HSE06 ΔSCF on r²SCAN geometries gives a hydroxyl's O at interstitial H (charge +1) in a-InGaZnO (In:Ga:Zn = 1:1:4) (remark: a learned potential made the glass; without the cell's charged background, about 0.2 eV higher per unit of positive charge; most sites include a lasting rearrangement of the glass) an avg. ΔBE(O 1s) (23 sites, vs. mean O BE of the defect-free film) of 1.45 eV, an O 1s binding energy minus its mean over O atoms in the defect-free film, lowest of 23 sites of 0.24 eV, an O 1s BE shift vs. the defect-free film's O mean (highest of 23 sites) of 2.17 eV, an O 1s core-level binding energy shift relative to the O average in the defect-free film, averaged over the 4 sites bonded to 1 Ga and 2 Zn of 1.72 eV, an O 1s core-level binding energy shift relative to the O average in the defect-free film, averaged over the 6 sites bonded to 1 In and 2 Zn of 1.38 eV and an average O 1s binding energy shift of the 5 O atoms coordinated by 3 Zn, with respect to the O average in the defect-free film of 1.32 eV.
HSE06 ΔSCF on r²SCAN geometries predicts that C on O's site next to Si on Hf's site in HfZrO4 (space group Pc) (polar orthorhombic phase, Hf and Zr in alternate (001) planes, charge +2, on the O site with 2 Hf at 2.12 to 2.24 Å and 2 Zr at 2.15 to 2.26 Å, atom: O with 1 Si at 1.69 Å, 1 Zr at 2.19 Å and 1 Hf at 2.25 Å, 1.7 Å from the defect) (remark: such values missed their lab check) has an O 1s core-level shift relative to the same site in the perfect crystal of 0.87 eV and an O 1s BE shift referenced to the mean over O sites in the pristine host of 0.63 eV.
LAK ΔSCF on r²SCAN geometries gives an O atom (neighbours Ga at 1.77 Å (which has 4 O), Ga at 1.78 Å (4 O); 2.84 Å from the defect) at an O vacancy (charge +2; the missing O was bonded to 3 Ga; nearest metals Ga at 2.2 Å, Ga at 2.4 Å, Ga at 2.5 Å, Ga at 2.5 Å and Ga at 2.8 Å) in a-GaZnO (Ga:Zn = 5:1) (remark: not checked against measurements; a learned potential made the glass; includes a lasting rearrangement of the glass; without the cell's charged background, about 0.2 eV higher per unit of positive charge) an E_B(O 1s) − ⟨E_B(O 1s, defect-free film)⟩ of -0.57 eV.
HSE06 ΔSCF on r²SCAN geometries gives an O atom (neighbours Ga at 1.81 Å (which has 4 O), Ga at 1.83 Å (4 O), Zn at 2.01 Å (4 O)) in a-GaZnO (Ga:Zn = 1:2) (pristine, quenched model 3) (remark: not checked against measurements; a learned potential made the glass) an E_B(O 1s) − ⟨E_B(O 1s, defect-free film)⟩ of 0.07 eV.
r²SCAN ΔSCF on r²SCAN+rVV10 geometries gives an O atom (in CH4GaO; bonded to H and Ga; accepting an H bond from O) of the adsorbed product of the step O-GaMe2* + H2O → O-GaMe(OH)* + CH4 (earlier: GaMe3 binds at O-H and loses Me as CH4) on hydroxylated (111) surface of bixbyite-type In2O3 with a bridging OH coverage of 3.4 nm⁻² (at a coverage of 0.56/nm²) (remark: not checked against measurements; the product may have lower forms) an O 1s core-level shift with respect to O bound to 2 H atoms in gaseous H2O of -3.82 eV, an O 1s binding-energy shift excluding final-state relaxation, relative to O coordinated to 2 H in gaseous H2O of -0.98 eV and a final-state term of ΔBE(O 1s) vs. gas-phase H2O (reference O bonded to 2 H) of -2.84 eV.
LAK ΔSCF on r²SCAN geometries gives an O atom (neighbours Zn at 1.90 Å (which has 5 O), In at 2.09 Å (5 O), In at 2.13 Å (6 O), In at 2.25 Å (6 O)) in a-InZnO (In:Zn = 2:1) (pristine, quenched model 6) (remark: not checked against measurements; a learned potential made the glass) an E_B(O 1s) − ⟨E_B(O 1s, defect-free film)⟩ of -0.16 eV.
LAK ΔSCF on r²SCAN geometries predicts that an O atom (neighbours Ga at 1.92 Å (which has 5 O), In at 2.05 Å (6 O), In at 2.08 Å (6 O); H at 2.19 Å; 2.19 Å from the defect) at interstitial H (charge -1; as H on metal; nearest metals Ga at 1.5 Å, In at 2.3 Å, Ga at 2.3 Å, Ga at 3.5 Å and Ga at 3.5 Å) in a-InGaO (In:Ga = 1:5) (remark: not checked against measurements; a learned potential made the glass; usually not the lowest form at this charge; includes a lasting rearrangement of the glass; without the cell's charged background, about 0.2 eV higher per unit of positive charge) has an E_B(O 1s) − ⟨E_B(O 1s, defect-free film)⟩ of -0.71 eV.
r²SCAN ΔSCF on HSE06 geometries predicts that an O atom (bonded to 1 H at 0.97 Å and 2 In at 2.15 to 2.22 Å; bonded to the added H; 6.9 Å into the amorphous InGaZnO4 from the interface) at W on Ga's site with added H (charge +4; 6.7 Å into the amorphous InGaZnO4 from the interface) in a stack of amorphous Al2O3/amorphous InGaZnO4 heterostructure (remark: atoms' shifts narrowly missed their lab check; one small model of the interface; includes a wider rearrangement of the stack) has a ΔBE(O 1s) vs. the interior mean of defect-free amorphous InGaZnO4 of 2.07 eV.
r²SCAN ΔSCF predicts that an O atom (neighbours Ga at 1.82 Å (which has 4 O), Zn at 1.90 Å (4 O), In at 2.18 Å (5 O); 3.05 Å from the defect) at an O vacancy (charge 0; the missing O was bonded to 2 Ga and 1 Zn; nearest metals Ga at 1.7 Å, Ga at 1.7 Å, Zn at 2.8 Å, Ga at 3.2 Å and Ga at 3.3 Å) in amorphous In-Ga-Zn oxide (In:Ga:Zn = 1:3:2) (remark: not checked against measurements; a learned potential made the glass) has an E_B(O 1s) − ⟨E_B(O 1s, defect-free film)⟩ of -0.31 eV.
r²SCAN ΔSCF gives an O atom (neighbours Ga at 1.82 Å (which has 4 O), Ga at 2.08 Å (4 O), In at 2.15 Å (6 O), In at 2.27 Å (6 O); 2.36 Å from the defect) at an O vacancy (charge 0; the missing O was bonded to 1 In and 2 Ga; nearest metals In at 1.5 Å, Ga at 1.8 Å, Ga at 2.5 Å, Ga at 3.0 Å and Ga at 3.6 Å) in a-InGaO (In:Ga = 1:1) (remark: not checked against measurements; a learned potential made the glass) an E_B(O 1s) − ⟨E_B(O 1s, defect-free film)⟩ of 0.44 eV.
LAK ΔSCF on r²SCAN geometries predicts that an O atom (neighbours Ga at 1.87 Å (which has 4 O), Ga at 1.93 Å (5 O), Zn at 1.94 Å (4 O); 2.36 Å from the defect) at interstitial H (charge -1; as H on metal; nearest metals Ga at 1.5 Å, Zn at 2.2 Å, Ga at 2.7 Å, Ga at 3.2 Å and Zn at 3.7 Å) in a-GaZnO (Ga:Zn = 2:1) (remark: not checked against measurements; a learned potential made the glass; usually not the lowest form at this charge; without the cell's charged background, about 0.2 eV higher per unit of positive charge) has an E_B(O 1s) − ⟨E_B(O 1s, defect-free film)⟩ of -0.51 eV.
HSE06 ΔSCF on r²SCAN+rVV10 geometries gives an O atom (in H3O2Si; bonded to O and Si) of the adsorbed product of the step O-SiH3* + H2O2 → O-SiH2(OOH)* + H2 (earlier: SiH3(NiPr2) binds at O-H and loses NiPr2 as HNiPr2) on silanol-terminated SiO2 (α-cristobalite, (101) face) with 4.9 single ≡Si–OH sites per nm² (at a coverage of 0.61/nm²) (remark: not checked against measurements; the product may have lower forms; less sure, as electrons probably drifted into a level that the hole pulls down) an O 1s binding energy shift relative to the O atom bonded to H and O in gas-phase H2O2 of -1.69 eV.